Computed values

| Crystal | Case | Theory | Remark | Result |
|---|---|---|---|---|
| amorphous As2Se3 | reaction As-As + HF → As-F + H-As of one molecule with one As-As bond, at one 2.57 Å bond picked for a low transition state, with the attacked As bonded to 2 Se and 1 As, and the leaving As to 2 Se and 1 As at angles of 93° and 104° to the bond, in the product | r2SCAN+rVV10 | a learned potential made the glass | d(As_attacked–As_leaving) 4.05 Å; distance of the molecule's fluorine atom from the attacked arsenic atom 1.81 Å; r(F_mol···H_transferred) 4.41 Å; As···H distance (leaving atom to transferred atom) 1.54 Å |
| gas-phase ion-pair formation e⁻ + SiEt(NMe2)2 → SiEt(NMe2)⁻ + NMe2⁺ (rearranged) + e⁻ | - | r2SCAN-D4//ωB97X-D3(BJ) | not checked against measurements | 0 K thermochemical limit for the reaction 8.17 eV |
| Ce-doped In2O3 (Ia-3, 9.5×10²⁰ cm⁻³, 3.12% of In sites substituted) | periodic array of neutral dopants, site beside 6 O, at the undoped r2SCAN lattice, site symmetry 2, no spin-orbit coupling | r2SCAN meta-GGA | not checked against measurements; another form is close in energy, and other methods may prefer it; dopant states pin the Fermi level, so the carrier count is an estimate | mean energy of the second-lowest majority-spin Ce f level in the conduction band (above the valence band edge) 3.61 eV; bottom of the second-lowest majority-spin Ce f level in the conduction band (above the valence band edge) 3.38 eV; top of the second-lowest majority-spin Ce f level in the conduction band (above the valence band edge) 3.77 eV; filling of the second-lowest majority-spin Ce f level in the conduction band 0.0 %; share on Ce of the second-lowest majority-spin Ce f level in the conduction band 91 % |
| amorphous 2:1:2 indium-gallium-zinc oxide | Zn atom (bonded to 4 O; 3.29 Å from the defect) at an O vacancy holding one H (charge +1; as H on metal; the missing O was bonded to 2 Ga and 1 Zn; nearest metals Ga at 1.7 Å, Zn at 2.1 Å, Ga at 2.8 Å, Zn at 2.9 Å and In at 3.4 Å) | r2SCAN meta-GGA | not checked against measurements; a learned potential made the glass; includes a lasting rearrangement of the glass; without the cell's charged background, about 0.2 eV higher per unit of positive charge; with the core hole its sign may differ | ΔE_B(Zn 1s, initial state) with respect to the pristine-film Zn average 0.36 eV; initial-state contribution to the Zn 1s binding energy shift, referenced to the same atom with no defect present 0.04 eV |